DFT results

Formula & Space group & Theory & Remark & Enthalpy of formation [eV/atom] & experiment \\
\hline
vacancy-ordered double perovskite Br$_6$Cs$_2$Zr & Fm$\bar{3}$m & r2SCAN+D3(BJ) & - & -2.1 & formation enthalpy = -1665 kJ/mol (298 K) \\
Au$_2$CuS$_4$Sb & I$\bar{4}$2m & HSE06 hybrid DFT & - & 0.0 & - \\
SrAgSi3 & I4mm & HSE06 hybrid DFT & doubtful: it includes the strain energy of another functional's geometry & -0.2 & - \\
Fe$_2$OTe$_3$Zn$_2$ & C222 & HSE06 hybrid DFT & doubtful: it relaxed to a cell whose proportions differ from the given one's by over 8% & -0.5 & - \\
ordered ZnSe$_{0.75}$Te$_{0.25}$ & Cm & TPSS & doubtful: it includes the strain energy of another functional's geometry & -0.6 & - \\
Sn2HfSiS2Se6 & Cm & rVV10 & - & -0.5 & - \\
HfPt$_2$Se$_3$Te$_3$ & P3m1 & HSE06+D3(BJ) & - & -0.6 & - \\
Zr8Pt2AgAu & I4/mmm & HSE06 hybrid DFT & - & -0.5 & - \\
L12 Ni$_3$V & - & RPA@PBEsol & doubtful: it includes the strain energy of another functional's geometry & -0.2 & - \\
Au$_3$F$_5$HLi$_3$ & Cm & DFT (PBEsol) & - & -1.6 & - \\
Ti3ZnB4 & Pmmm & DFT-LDA & doubtful: it includes the strain energy of another functional's geometry & -0.9 & - \\
CNSc$_4$ & P2/m & HSE06 hybrid DFT & - & -1.0 & - \\
KTlS2 & P-6m2 & PBEsol+D3(BJ) & - & -0.7 & - \\
SrGaTaS5 & C2/c & HSE06 hybrid DFT & doubtful: it includes the strain energy of another functional's geometry & -1.2 & - \\
ordered Cs$_{0.5}$K$_{0.5}$SbO$_2$ & C2 & r2SCAN+rVV10 & doubtful: it includes the strain energy of another functional's geometry & -1.7 & - \\
CdMg$_2$Se$_2$Te & P2$_1$ & DFT (PBEsol) & - & -0.9 & - \\
Al$_2$Co$_4$NbTi & Pmm2 & SevenNet-l3i5 (machine-learned potential) & - & -0.4 & - \\
Ga$_2$NP & Pmn2$_1$ & DFT (PBEsol) & - & -0.3 & - \\
AgCl$_6$Cs$_2$Ir & P$\bar{3}$m1 & DFT-LDA & doubtful: it includes the strain energy of another functional's geometry & -1.3 & - \\
AgKTe & P$\bar{6}$2m & BEEF-vdW & - & -0.6 & - \\
Al5N2As3 & Imm2 & DFT-LDA & - & -0.8 & - \\
CuAu-ordered AlCuS$_2$ & - & r2SCAN meta-GGA & - & -1.0 & - \\
Cs$_2$O$_2$Pd & Cmc2$_1$ & r2SCAN+D3(BJ)-ATM & - & -1.1 & - \\
Ag$_2$BeGeS$_4$ & I$\bar{4}$ & WC & doubtful: it includes the strain energy of another functional's geometry & -0.4 & - \\
ordered Rb$_{0.5}$Na$_{0.5}$ZnAs & P$\bar{3}$m1 & DFT (PBEsol) & - & -0.4 & - \\
CsF$_6$LiPd & P312 & HSE06 hybrid DFT & - & -2.2 & - \\
InN$_4$Sc$_2$Y & P2/m & SCAN & doubtful: it includes the strain energy of another functional's geometry & -1.6 & - \\
Al$_3$AsP$_2$ & I$\bar{4}$m2 & DFT (PBEsol) & - & -0.5 & - \\
ordered ZrTiSi$_{0.75}$Ge$_{0.25}$ & I4mm & DFT (PBEsol) & - & -0.8 & - \\
RbNaTiO3 & Cmcm & HSE06 hybrid DFT & - & -2.5 & - \\
C15 Co$_2$La & Fd$\bar{3}$m & MACE-MPA-0 (machine-learned potential) & - & 0.0 & - \\
BaSr2InO & P4/mmm & revTPSS & - & -1.3 & - \\